Pm-3m ThRh3(100) on P42/mnm IrO2(110) was studied in r2SCAN+rVV10, where its work of separation equals 3.75 J/m², its minimum interfacial distance equals 2.28 Å and its contact potential difference Φ(ThRh3) − Φ(IrO2) equals -2.58 eV.
Within r2SCAN+rVV10, Al (111) bonded to SrF2 (111) (remark: this method failed a lab check: a work of adhesion's change between two substrates) is found to have a work of separation of 0.39 J/m², a work of adhesion Wad (at most 2γ_metal) of 0.39 J/m² and a Young's contact angle of 128 deg.
Within r2SCAN+rVV10, the WSe2 (0001)/ScCl3 (0001) interface is found to have a work of separation of 0.23 J/m², a minimum interfacial distance of 3.57 Å and an interface dipole Δ of 0.05 eV.
Within r2SCAN+rVV10, the BaMg2Sb2 (0001)/In4Sn3O12 (001) interface is found to have a work of separation of 2.13 J/m², a minimum interfacial distance of 1.91 Å and an interface dipole Δ of -1.67 eV.
Within r2SCAN+rVV10, Au(111) on LiYF4(112) (scheelite structure) (remark: this method failed a lab check: a work of adhesion's change between two substrates) is found to have a work of separation of 0.39 J/m², a work of adhesion Wad (at most 2γ_metal) of 0.39 J/m² and a Young's contact angle of 133 deg.
P42/mnm Ti2N(210) on P63/m Si3N4(10-10) was studied in r2SCAN+rVV10 (remark: this method failed a lab check: work of separation), where its work of separation equals 3.54 J/m².
the ScAl3 (110)/MgMoO4 (110) interface was studied in r2SCAN+rVV10 (remark: this method failed a lab check: work of separation), where its work of separation equals 1.17 J/m².
Within r2SCAN+rVV10, the InGaAs2 (100) [zincblende (110)]/Y3TaO7 (100) interface is found to have a work of separation of 0.90 J/m², a minimum interfacial distance of 2.19 Å and an interface dipole Δ of 1.94 eV.
the SrY2O4 (001)/Ca4Bi2O (001) interface was studied in r2SCAN+rVV10, where its work of separation equals 0.95 J/m², its minimum interfacial distance equals 2.34 Å and its interface dipole Δ equals -0.83 eV.
the GaAs (110)/CuBr (110) interface was studied in r2SCAN+rVV10, where its work of separation equals 0.91 J/m², its minimum distance across the interface equals 2.29 Å and its interface dipole Δ equals -0.14 eV.
the Ta2N (0001)/PrB6 (111) interface was studied in r2SCAN+rVV10, where its work of separation equals 4.43 J/m², its minimum interfacial distance equals 2.41 Å and its contact potential difference Φ(Ta2N) − Φ(PrB6) equals 1.15 eV.
Within r2SCAN+rVV10, P63/m Nb3S4(10-10) on Pm-3m ZrRu(110) is found to have a work of separation of 2.60 J/m², a minimum interfacial distance of 2.44 Å and a contact potential difference Φ(Nb3S4) − Φ(ZrRu) of -0.72 eV.
the Mg2Sn (111)/SnWO4 (010) interface was studied in r2SCAN+rVV10, where its work of separation equals 1.36 J/m², its minimum interfacial distance equals 1.93 Å and its interface dipole Δ equals -0.44 eV.
Pt (111) bonded to Al2SiO5 (101) was studied in r2SCAN+rVV10 (remark: this method failed a lab check: a work of adhesion's change between two substrates), where its work of separation equals 0.83 J/m², its work of adhesion Wad (at most 2γ_metal) equals 0.83 J/m² and its Young's contact angle equals 127 deg.
Within r2SCAN+rVV10, the tetragonal YSi2 (001)/ZrSe3 (001) interface (remark: this method failed a lab check: work of separation) is found to have a work of separation of 0.58 J/m².
the NbSe2 (0001)/InP (110) interface was studied in r2SCAN+rVV10 (remark: this method failed a lab check: work of separation), where its work of separation equals 0.35 J/m².